Relaxed structures from a DFT study of Mn substituting for Al at the coincidence interface of Al3Sc(111) with Ta-terminated WC-type TaN(0001)

They can include metastable forms and reference structures, such as a clean host or a free molecule. Learned potentials proposed many of the starting structures, and made any amorphous part.

A periodic cell (Al53MnN36Sc18Ta48, net moment 4 μB), relaxed in r2SCAN with the first 36 atoms held:
156
Lattice="8.6688 5.0049 0 -8.6688 5.0049 0 -2.8896 1.6683 25.4146" pbc="T T T"
N -4.333 2.505 21.137
N -1.443 2.498 21.141
N -8.674 5.012 21.141
N -5.771 5.012 21.141
N -2.895 5.012 21.141
N 0.008 5.012 21.141
N 2.885 5.012 21.141
N -7.223 7.51 21.137
N -4.333 7.503 21.141
N -1.443 7.51 21.137
N 1.446 7.503 21.141
N -2.881 10.017 21.141
Ta -5.78 3.341 22.597
Ta -2.886 3.341 22.597
Ta -0.001 3.341 22.597
Ta -10.112 5.842 22.645
Ta -7.223 5.839 22.597
Ta -4.333 5.842 22.645
Ta -1.443 5.839 22.597
Ta 1.446 5.842 22.645
Ta 4.336 5.839 22.597
Ta -5.775 8.346 22.597
Ta -2.89 8.346 22.597
Ta 0.004 8.346 22.597
Al -1.443 2.571 24.921
Al -8.611 4.975 24.921
Al -5.834 4.975 24.921
Al -2.831 4.975 24.921
Al -0.055 4.975 24.921
Al 2.948 4.975 24.921
Al -4.333 7.576 24.921
Al 1.446 7.576 24.921
Al -2.945 9.98 24.921
Sc -4.333 2.505 25.113
Sc -7.223 7.51 25.113
Sc -1.443 7.51 25.113
Al -2.906 1.68 1.982
Al 0.021 1.681 1.986
Al -4.332 4.147 1.981
Al 1.447 4.15 1.986
Sc -7.223 4.173 1.955
Sc -1.442 4.173 1.953
Sc 4.336 4.174 1.955
Al -5.798 6.688 1.983
Al -2.866 6.688 1.981
Al -0.015 6.688 1.982
Al 2.91 6.685 1.985
Al -1.442 9.156 1.985
Sc -4.331 2.504 4.332
Sc 1.451 2.503 4.337
Al -2.872 5 4.344
Sc -1.441 7.511 4.332
Al -1.439 2.508 4.351
Al -8.656 5.005 4.36
Al -5.784 5.003 4.352
Al 0.002 5.004 4.353
Al 2.9 5.001 4.36
Al 5.781 5.007 4.351
Al -4.331 7.519 4.35
Al 1.448 7.512 4.35
Sc -1.439 0.838 6.712
Al -5.776 3.344 6.716
Al -2.881 3.339 6.716
Al 0.002 3.341 6.71
Sc -4.307 5.83 6.671
Al -1.437 5.841 6.715
Sc 1.45 5.843 6.713
Al 4.338 5.839 6.709
Al -2.889 8.342 6.716
Al 0.007 8.348 6.711
Al 2.899 3.314 6.754
Al -7.194 5.852 6.754
Al -2.857 1.676 9.07
Al 0.032 1.662 9.064
Al -4.35 4.229 9.069
Sc -1.437 4.175 9.103
Al 1.472 4.157 9.066
Sc 4.363 4.213 9.108
Mn -5.747 6.661 9.078
Al -2.94 6.671 9.066
Al 0.015 6.653 9.069
Al 2.881 6.668 9.066
Sc 1.429 9.142 9.108
Al -1.439 9.198 9.069
Sc -4.33 2.51 11.351
Sc 1.438 2.513 11.381
Sc -1.444 7.509 11.351
Al -4.353 7.532 11.55
Al -1.442 2.542 11.577
Al -8.634 4.993 11.581
Al -5.805 5.017 11.551
Al -2.849 4.988 11.582
Al -0.027 4.993 11.577
Al 2.923 4.989 11.58
Al 5.754 4.991 11.582
Al 1.449 7.545 11.582
Ta -10.112 5.843 13.826
Ta -4.334 5.844 13.824
Ta 1.447 5.843 13.825
Ta -5.778 3.345 13.908
Ta -2.887 3.341 13.914
Ta 0 3.342 13.918
Ta -7.223 5.842 13.916
Ta -1.443 5.843 13.915
Ta 4.335 5.846 13.915
Ta -5.776 8.347 13.915
Ta -2.892 8.344 13.908
Ta -0.001 8.345 13.915
N -4.334 2.507 15.375
N -1.444 2.501 15.361
N -8.673 5.01 15.36
N -5.773 5.012 15.36
N -2.891 5.011 15.359
N 0.005 5.012 15.361
N 2.887 5.013 15.36
N -7.223 7.511 15.378
N -4.333 7.506 15.359
N -1.445 7.511 15.375
N 1.447 7.508 15.357
N -2.885 10.015 15.357
Ta -5.778 3.34 16.799
Ta -2.889 3.34 16.8
Ta 0.002 3.34 16.802
Ta -10.113 5.842 16.792
Ta -7.223 5.843 16.801
Ta -4.333 5.843 16.791
Ta -1.443 5.843 16.801
Ta 1.446 5.843 16.792
Ta 4.336 5.844 16.8
Ta -5.778 8.345 16.801
Ta -2.888 8.345 16.799
Ta 0.001 8.345 16.8
N -4.333 2.506 18.253
N -1.443 2.503 18.251
N -8.67 5.01 18.251
N -5.775 5.01 18.251
N -2.891 5.01 18.251
N 0.004 5.01 18.251
N 2.889 5.01 18.251
N -7.222 7.511 18.253
N -4.333 7.508 18.251
N -1.444 7.511 18.253
N 1.447 7.508 18.251
N -2.886 10.015 18.251
Ta -5.778 3.34 19.701
Ta -2.888 3.34 19.702
Ta 0.001 3.34 19.702
Ta -10.112 5.843 19.706
Ta -7.223 5.842 19.702
Ta -4.333 5.843 19.706
Ta -1.443 5.843 19.702
Ta 1.446 5.843 19.706
Ta 4.336 5.843 19.701
Ta -5.778 8.345 19.702
Ta -2.888 8.345 19.701
Ta 0.002 8.345 19.702

A periodic cell (Al53MnN36Sc18Ta48, net moment 3.7 μB), relaxed in r2SCAN with the first 36 atoms held:
156
Lattice="8.6688 5.0049 0 -8.6688 5.0049 0 -2.8896 1.6683 25.4146" pbc="T T T"
N -4.333 2.505 21.137
N -1.443 2.498 21.141
N -8.674 5.012 21.141
N -5.771 5.012 21.141
N -2.895 5.012 21.141
N 0.008 5.012 21.141
N 2.885 5.012 21.141
N -7.223 7.51 21.137
N -4.333 7.503 21.141
N -1.443 7.51 21.137
N 1.446 7.503 21.141
N -2.881 10.017 21.141
Ta -5.78 3.341 22.597
Ta -2.886 3.341 22.597
Ta -0.001 3.341 22.597
Ta -10.112 5.842 22.645
Ta -7.223 5.839 22.597
Ta -4.333 5.842 22.645
Ta -1.443 5.839 22.597
Ta 1.446 5.842 22.645
Ta 4.336 5.839 22.597
Ta -5.775 8.346 22.597
Ta -2.89 8.346 22.597
Ta 0.004 8.346 22.597
Al -1.443 2.571 24.921
Al -8.611 4.975 24.921
Al -5.834 4.975 24.921
Al -2.831 4.975 24.921
Al -0.055 4.975 24.921
Al 2.948 4.975 24.921
Al -4.333 7.576 24.921
Al 1.446 7.576 24.921
Al -2.945 9.98 24.921
Sc -4.333 2.505 25.113
Sc -7.223 7.51 25.113
Sc -1.443 7.51 25.113
Al -2.905 1.682 1.984
Al 0.022 1.681 1.982
Al -4.332 4.149 1.984
Al 1.448 4.149 1.982
Sc -7.221 4.172 1.953
Sc -1.441 4.172 1.954
Sc 4.337 4.172 1.953
Al -5.794 6.686 1.983
Al -2.868 6.685 1.984
Al -0.015 6.686 1.984
Al 2.913 6.686 1.983
Al -1.442 9.152 1.984
Sc -4.329 2.506 4.333
Sc 1.451 2.502 4.329
Sc -1.442 7.506 4.333
Al -1.439 2.507 4.352
Al -8.658 5.002 4.353
Al -5.78 5.003 4.352
Al -2.881 5.004 4.352
Al 0.002 5.004 4.352
Al 2.902 5.004 4.353
Al 5.779 5.003 4.354
Al -4.33 7.515 4.351
Al 1.45 7.515 4.353
Sc -1.439 0.833 6.711
Al -5.77 3.341 6.717
Al -2.886 3.338 6.718
Al 0.01 3.335 6.707
Al 2.901 3.339 6.711
Al -7.215 5.836 6.71
Sc -4.328 5.841 6.71
Al -1.44 5.843 6.717
Sc 1.453 5.843 6.712
Al 4.342 5.838 6.709
Al -2.885 8.339 6.718
Al 0.01 8.344 6.709
Al -2.869 1.661 9.067
Al -0.002 1.655 9.07
Sc -7.218 4.17 9.102
Al -4.309 4.213 9.109
Sc -1.415 4.159 9.079
Al 1.46 4.191 9.073
Sc 4.343 4.176 9.103
Al -2.906 6.64 9.107
Al -5.752 6.663 9.07
Al 0.022 6.666 9.067
Al 2.889 6.671 9.064
Al -1.438 9.189 9.066
Sc 1.458 2.502 11.356
Sc -1.423 7.53 11.361
Sc 4.331 7.487 11.361
Mn -2.87 5 11.545
Al -1.459 2.583 11.575
Al -8.621 4.998 11.58
Al -5.754 4.992 11.576
Al -0.072 4.986 11.574
Al 2.925 4.977 11.579
Al 5.753 4.983 11.581
Al -4.305 7.5 11.576
Al 1.456 7.551 11.581
Ta -10.112 5.844 13.824
Ta 1.445 5.843 13.823
Ta -4.347 5.851 13.847
Ta -5.776 3.343 13.914
Ta -2.888 3.347 13.903
Ta 0 3.342 13.911
Ta -7.223 5.843 13.915
Ta -1.449 5.84 13.903
Ta 4.339 5.842 13.915
Ta -5.777 8.346 13.914
Ta -2.89 8.343 13.915
Ta 0.005 8.344 13.915
N -4.334 2.509 15.376
N -1.443 2.502 15.358
N -8.672 5.011 15.361
N -5.777 5.01 15.368
N -2.895 5.013 15.357
N 0.005 5.011 15.358
N 2.887 5.012 15.361
N -7.224 7.512 15.376
N -4.333 7.51 15.368
N -1.446 7.511 15.376
N 1.446 7.506 15.361
N -2.884 10.017 15.362
Ta -5.778 3.34 16.801
Ta -2.888 3.341 16.798
Ta 0.001 3.341 16.799
Ta -10.113 5.843 16.791
Ta -7.224 5.843 16.801
Ta -4.333 5.843 16.794
Ta -1.443 5.843 16.798
Ta 1.446 5.843 16.791
Ta 4.336 5.845 16.8
Ta -5.779 8.346 16.801
Ta -2.888 8.346 16.801
Ta 0 8.345 16.8
N -4.333 2.506 18.253
N -1.443 2.503 18.251
N -8.67 5.01 18.251
N -5.776 5.01 18.253
N -2.89 5.01 18.251
N 0.004 5.01 18.251
N 2.888 5.011 18.251
N -7.223 7.511 18.254
N -4.333 7.509 18.252
N -1.444 7.511 18.253
N 1.446 7.508 18.252
N -2.885 10.016 18.252
Ta -5.778 3.34 19.702
Ta -2.888 3.34 19.701
Ta 0.001 3.34 19.701
Ta -10.112 5.843 19.706
Ta -7.223 5.843 19.702
Ta -4.333 5.843 19.707
Ta -1.443 5.843 19.701
Ta 1.446 5.843 19.706
Ta 4.336 5.843 19.701
Ta -5.778 8.345 19.702
Ta -2.888 8.345 19.702
Ta 0.001 8.345 19.701

A slab (Al53MnN36Sc18Ta48, net moment 4 μB), relaxed in r2SCAN with the first 36 atoms held:
156
Lattice="8.6688 5.0049 0 -8.6688 5.0049 0 0 0 36.1" pbc="T T F"
N -0.005 0.007 13.74
N -4.333 2.506 13.737
N -1.443 2.498 13.74
N 1.446 2.506 13.737
N -5.771 5.012 13.74
N -2.895 5.012 13.74
N 0.008 5.012 13.74
N 2.885 5.012 13.74
N 5.788 5.012 13.74
N -4.333 7.503 13.74
N -1.443 7.511 13.737
N 1.446 7.503 13.74
Ta -1.443 0.837 15.244
Ta 1.446 0.835 15.197
Ta -5.78 3.341 15.197
Ta -2.886 3.341 15.197
Ta -0.001 3.341 15.197
Ta 2.894 3.341 15.197
Ta 5.779 3.341 15.197
Ta -4.333 5.842 15.244
Ta -1.443 5.84 15.197
Ta 1.447 5.842 15.244
Ta 4.336 5.84 15.197
Ta 0.004 8.346 15.197
Al -1.443 2.571 17.52
Al 4.336 2.571 17.52
Al -8.611 4.976 17.52
Al -5.834 4.976 17.52
Al -2.831 4.976 17.52
Al -0.055 4.976 17.52
Al 2.948 4.976 17.52
Al 5.724 4.976 17.52
Al 1.446 7.576 17.52
Sc -4.333 2.506 17.713
Sc 1.446 2.506 17.713
Sc -1.443 7.511 17.713
Ta -1.444 0.838 6.499
Ta 1.446 0.838 6.499
Ta -5.778 3.34 6.499
Ta -2.888 3.34 6.499
Ta 0.001 3.341 6.499
Ta 2.891 3.34 6.499
Ta 5.78 3.34 6.499
Ta -4.333 5.843 6.499
Ta -1.444 5.843 6.499
Ta 1.446 5.843 6.499
Ta 4.336 5.843 6.499
Ta 0.001 8.345 6.499
N 0.001 0.004 7.973
N -4.333 2.506 7.973
N -1.443 2.506 7.973
N 1.446 2.506 7.973
N 4.336 2.506 7.973
N -5.778 5.009 7.973
N -2.888 5.009 7.973
N 0.001 5.009 7.973
N 2.891 5.009 7.973
N 5.781 5.009 7.973
N -1.443 7.511 7.973
N 1.446 7.511 7.973
Ta -1.443 0.838 9.397
Ta 1.446 0.838 9.396
Ta -5.778 3.34 9.396
Ta -2.888 3.34 9.396
Ta 0.001 3.34 9.396
Ta 2.891 3.34 9.396
Ta 5.781 3.34 9.396
Ta -4.333 5.843 9.397
Ta -1.443 5.843 9.396
Ta 1.446 5.843 9.397
Ta 4.336 5.843 9.396
Ta 0.002 8.345 9.396
N 0.001 0.004 10.851
N -4.333 2.506 10.851
N -1.443 2.505 10.851
N 1.446 2.506 10.851
N 4.336 2.505 10.851
N -5.777 5.009 10.851
N -2.889 5.009 10.852
N 0.002 5.009 10.851
N 2.89 5.009 10.852
N 5.782 5.009 10.851
N -1.443 7.511 10.851
N 1.446 7.51 10.851
Ta -1.443 0.838 12.307
Ta 1.446 0.838 12.301
Ta -5.778 3.34 12.302
Ta -2.888 3.34 12.301
Ta 0.002 3.34 12.301
Ta 2.891 3.34 12.301
Ta 5.781 3.34 12.302
Ta -4.333 5.843 12.307
Ta -1.443 5.843 12.301
Ta 1.446 5.843 12.307
Ta 4.336 5.843 12.301
Ta 0.001 8.345 12.301
Sc -1.445 0.839 19.964
Al -5.796 3.35 20.003
Al -2.872 3.352 20.003
Al -0.018 3.352 20.002
Al 2.911 3.353 19.999
Al 5.764 3.351 20.003
Al -7.223 5.816 19.998
Sc -4.332 5.842 19.962
Al -1.444 5.82 20.002
Sc 1.445 5.842 19.965
Al 4.336 5.822 20.002
Al 0.017 8.355 20.004
Al -2.886 1.675 22.376
Al -0.01 1.672 22.372
Sc -7.228 4.176 22.351
Al -4.335 4.18 22.37
Sc -1.445 4.175 22.356
Al 1.441 4.186 22.37
Sc 4.332 4.178 22.35
Al 7.222 4.178 22.366
Al -5.771 6.674 22.361
Al -2.892 6.677 22.371
Al 0.001 6.674 22.376
Al 2.887 6.68 22.368
Al -0.003 0.013 24.731
Sc -4.336 2.513 24.742
Sc 1.461 2.5 24.703
Al 4.334 2.51 24.731
Al -5.781 5.011 24.731
Al -2.894 5.013 24.734
Al 2.883 5.011 24.731
Al 5.776 5.015 24.725
Sc -1.448 7.514 24.743
Al 1.44 7.515 24.725
Al -1.428 2.528 24.776
Al -0.008 4.986 24.776
Al 1.412 0.916 27.117
Al -2.879 3.336 27.142
Al 2.812 3.339 27.116
Al -5.748 3.351 27.125
Al -1.432 5.843 27.142
Sc 7.196 5.816 27.073
Sc -4.346 5.855 27.072
Sc 1.459 5.889 27.074
Al 4.327 5.885 27.122
Al -2.881 8.32 27.125
Al -0.037 8.336 27.125
Mn -0.003 3.347 27.154
Sc -7.239 4.19 29.401
Sc 4.318 4.19 29.4
Al 0.012 1.714 29.512
Sc -1.482 4.202 29.501
Al 1.421 4.153 29.511
Al -2.939 1.702 29.587
Al 2.851 1.701 29.563
Al -4.368 4.158 29.586
Al 7.207 4.16 29.575
Al -2.883 6.724 29.584
Al -0.046 6.713 29.585
Al 2.899 6.708 29.575

A slab (Al53MnN36Sc18Ta48, net moment 3.9 μB), relaxed in r2SCAN with the first 36 atoms held:
156
Lattice="8.6688 5.0049 0 -8.6688 5.0049 0 0 0 36.1" pbc="T T F"
N -0.005 0.007 13.74
N -4.333 2.506 13.737
N -1.443 2.498 13.74
N 1.446 2.506 13.737
N -5.771 5.012 13.74
N -2.895 5.012 13.74
N 0.008 5.012 13.74
N 2.885 5.012 13.74
N 5.788 5.012 13.74
N -4.333 7.503 13.74
N -1.443 7.511 13.737
N 1.446 7.503 13.74
Ta -1.443 0.837 15.244
Ta 1.446 0.835 15.197
Ta -5.78 3.341 15.197
Ta -2.886 3.341 15.197
Ta -0.001 3.341 15.197
Ta 2.894 3.341 15.197
Ta 5.779 3.341 15.197
Ta -4.333 5.842 15.244
Ta -1.443 5.84 15.197
Ta 1.447 5.842 15.244
Ta 4.336 5.84 15.197
Ta 0.004 8.346 15.197
Al -1.443 2.571 17.52
Al 4.336 2.571 17.52
Al -8.611 4.976 17.52
Al -5.834 4.976 17.52
Al -2.831 4.976 17.52
Al -0.055 4.976 17.52
Al 2.948 4.976 17.52
Al 5.724 4.976 17.52
Al 1.446 7.576 17.52
Sc -4.333 2.506 17.713
Sc 1.446 2.506 17.713
Sc -1.443 7.511 17.713
Ta -1.444 0.838 6.499
Ta 1.446 0.838 6.499
Ta -5.778 3.34 6.499
Ta -2.888 3.34 6.499
Ta 0.001 3.34 6.499
Ta 2.891 3.34 6.499
Ta 5.78 3.34 6.499
Ta -4.333 5.843 6.499
Ta -1.444 5.843 6.499
Ta 1.446 5.843 6.499
Ta 4.336 5.843 6.499
Ta 0.001 8.345 6.499
N 0.001 0.004 7.973
N -4.333 2.506 7.973
N -1.443 2.506 7.973
N 1.446 2.506 7.973
N 4.336 2.506 7.973
N -5.778 5.009 7.973
N -2.888 5.009 7.973
N 0.001 5.009 7.973
N 2.891 5.009 7.973
N 5.781 5.009 7.973
N -1.443 7.511 7.973
N 1.446 7.511 7.973
Ta -1.443 0.838 9.396
Ta 1.446 0.838 9.396
Ta -5.778 3.34 9.396
Ta -2.888 3.34 9.396
Ta 0.001 3.34 9.396
Ta 2.891 3.34 9.396
Ta 5.781 3.34 9.396
Ta -4.333 5.843 9.396
Ta -1.443 5.843 9.396
Ta 1.446 5.843 9.396
Ta 4.336 5.843 9.396
Ta 0.001 8.345 9.396
N 0 0.004 10.852
N -4.333 2.506 10.851
N -1.443 2.505 10.851
N 1.446 2.506 10.851
N 4.336 2.505 10.851
N -5.777 5.009 10.851
N -2.889 5.009 10.852
N 0.002 5.009 10.852
N 2.89 5.009 10.852
N 5.782 5.009 10.851
N -1.443 7.511 10.851
N 1.446 7.51 10.851
Ta -1.443 0.838 12.307
Ta 1.446 0.838 12.301
Ta -5.778 3.34 12.302
Ta -2.888 3.34 12.302
Ta 0.002 3.34 12.302
Ta 2.891 3.34 12.302
Ta 5.781 3.34 12.302
Ta -4.333 5.843 12.307
Ta -1.444 5.843 12.302
Ta 1.446 5.843 12.307
Ta 4.336 5.843 12.301
Ta 0.001 8.345 12.301
Sc -1.444 0.837 19.962
Al -5.797 3.351 20.001
Al -2.871 3.351 20.002
Al -0.017 3.351 20.003
Al 2.908 3.352 20.002
Al 5.762 3.351 20.002
Al -7.224 5.82 20
Sc -4.333 5.842 19.966
Al -1.444 5.819 20
Sc 1.446 5.843 19.961
Al 4.335 5.819 20.001
Al 0.018 8.357 20.002
Al -2.887 1.672 22.369
Al -0.004 1.673 22.37
Al 2.89 1.673 22.372
Sc -7.225 4.177 22.35
Al -4.336 4.18 22.369
Sc -1.446 4.176 22.35
Al 1.444 4.18 22.369
Sc 4.333 4.175 22.351
Al 7.224 4.181 22.368
Al -2.894 6.678 22.371
Al 0.003 6.677 22.369
Al 2.885 6.676 22.369
Al -0.001 0.008 24.73
Sc -4.338 2.509 24.74
Al -1.449 2.509 24.728
Sc 1.441 2.512 24.746
Al 4.331 2.514 24.733
Al -5.784 5.011 24.731
Al -2.888 5.011 24.732
Al -0.002 5.015 24.726
Al 2.888 5.011 24.731
Al 5.777 5.013 24.728
Sc -1.448 7.518 24.74
Al 1.442 7.515 24.728
Sc -1.453 0.846 27.069
Al 1.44 0.871 27.148
Al -5.763 3.33 27.125
Al -2.919 3.33 27.131
Al 0.016 3.334 27.13
Sc -4.339 5.849 27.068
Al -1.448 5.882 27.131
Sc 1.437 5.852 27.067
Al 4.328 5.881 27.127
Al -2.868 8.342 27.127
Al -0.03 8.338 27.128
Al 2.865 3.334 27.15
Sc -1.442 4.178 29.42
Sc 4.348 4.207 29.429
Sc 1.428 9.161 29.428
Mn 2.864 1.692 29.501
Al -4.345 4.132 29.544
Al -2.854 6.718 29.547
Al -2.908 1.705 29.591
Al 0.032 1.681 29.57
Al 1.455 4.152 29.569
Al -0.034 6.683 29.59
Al 2.914 6.69 29.583
Al -1.439 9.159 29.581
